Simulation summary

According to PBE, a sheet of WMoSe4 has a nearest-neighbor distance averaged over all atoms of 2.543 angstrom, a thickness between the outermost atoms of 3.349 angstrom, a lattice parameter along the a axis of 3.318 angstrom, a unit-cell parameter b of 5.749 angstrom and an average distance from the Se site to its 3 nearest neighbors of 2.544 angstrom.

According to rev-vdW-DF2, Cr2OTeCl2 (Pmm2) (on the lattice of Cr2OTeBr2) has a DOS within ~0.2 eV of E_F of 0.605 states/eV per atom, a spin polarization around the Fermi energy of 90.16 % and a largest atomic spin magnetic moment of 3.577 μB.